Computed values

With r2SCAN+rVV10, we obtain for Tl2HgThBr6 (R3) a shortest Th–Br bond length of 2.84 angstrom, a shortest Tl–Br bond length of 3.23 angstrom and a shortest Tl–Hg bond length of 3.43 angstrom.